First-principles data

[r2SCAN + spin-orbit coupling] In2S3 (Imm2), valence-band holes: maximum power factor per unit relaxation time (PF/τ) at 300 K = 11 ×10¹⁰ W/(m K² s), maximum power factor per unit relaxation time (PF/τ) at 600 K = 22 ×10¹⁰ W/(m K² s), maximum power factor per unit relaxation time (PF/τ) at 900 K = 30 ×10¹⁰ W/(m K² s)